DFT results

When the band of the umbrella of CH3 bonded to O (2 modes per cell) at the reacting site after the step O-Hf(OMe)3* → O-HfH(OMe)2* + H2C=O (earlier: Hf(OMe)4 monomer binds at O-H and loses OMe as MeOH) on α-cristobalite SiO2(101) with 4.9 single silanols per nm² (1.6 nm² cell) is calculated with DFT (PBEsol) (remark: not checked against measurements; another conformer than in r2SCAN+rVV10; the product may have lower forms), the infrared intensity (per cell, field normal to the surface) is 3.2 km/mol.